Computed values

DFT (PBEsol) run on InBAl2P4 in #25 finished: volume per atom = 18.9 Å3/atom